DFT results

We ran HSE06 on interstitial H near the interface of HfO2/SiO2 on Si(110) (0.1 Å into the amorphous SiO2 from interface 3, the second interface of SiO2 with HfO2, bonded to 1 O at charge +1, bonded to 2 Hf at charge -1) (remark: one site in one model) and found that its net spin moment, q = -1 is 0.00 μB, its d_min of the H atom (bond to Hf, q = -1) is 2.03 Å and its intrinsic atomic orbital charge, H atom, q = -1 is -0.35 e.
We ran HSE06 on F on Se's site in free-standing monolayer PdSe2 (pentagonal) (remark: such sites, shapes and spins missed their lab check) and found that its μ_spin, net, at charge -1 is 0.0 μB, its d_NN(F–Pd), q = -1 is 2.10 Å and its Bader net charge on fluorine in charge state -1 is -0.69 e.
When interstitial O near the a-HfO2/a-In3GaZn2O8 interface (2.8 Å from interface 1 in a-HfO2, coordinated by 3 Hf and 1 O in the +2 charge state and by 3 Hf in the -2 charge state) is calculated with HSE06 (remark: one site in one model; the defect moves or rebonds away from this site), the net spin moment, q = +2 is 0.00 μB, the d_min of the O atom (bond to O, q = +2) is 1.495 Å and the intrinsic atomic orbital charge, O atom, q = +2 is -0.42 e.
We ran HSE06 on a Ga vacancy near the interface of Al2O3 on GaN(0001) (6.1 Å into the GaN from interface 1, the Ga face, (0001), of GaN against Al2O3, at a site bonded to 4 N) (remark: one site in one model; the defect moves or rebonds away from this site) and found that its net spin moment, q = +2 is 1 μB, its closest N–N distance across the vacancy at charge +2 is 1.42 Å and its maximum on-site spin moment from Hirshfeld partitioning, on N, charge state +2 is 0.42 μB.